DFT results

Within rev-vdW-DF2, bond cleavage in Mo(NH<sub>3</sub>)F* yielding Mo(NH<sub>2</sub>)F* and H* on the Mo/N-terminated (001) facet of β-phase Mo<sub>2</sub>N is found to have a length of the breaking N-H bond in the transition state of 1.33 Å, a magnitude of the imaginary vibrational wavenumber at the saddle point, slab kept rigid of 1118 cm-1, a net adsorbate charge at the transition state from Bader analysis of -0.42 e and a ZPE correction to the forward barrier of -0.16 eV.
the reaction Ta((CH3)3CNH)(NH3)* → Ta((CH3)3CNH)(NH2)* + H* on N-terminated ε-TaN(10-11) was studied in rev-vdW-DF2 (remark: the barrier may be too low, as DFT didn't follow the whole path), where its length of the breaking N-H bond in the transition state equals 1.38 Å, its magnitude of the imaginary vibrational wavenumber at the saddle point, slab kept rigid equals 1249 cm-1, its net adsorbate charge at the transition state from Bader analysis equals 0.52 e and its ZPE correction to the forward barrier equals -0.18 eV.
Within rev-vdW-DF2, the reaction TiCp(NH)Cl2* → TiCpNCl2* + H* on N/Ti-terminated TiN(100) is found to have a length of the breaking N-H bond in the transition state of 1.44 Å, a magnitude of the imaginary vibrational wavenumber at the saddle point, slab kept rigid of 1097 cm-1, a net adsorbate charge at the transition state from Bader analysis of -0.82 e and a ZPE correction to the forward barrier of -0.14 eV.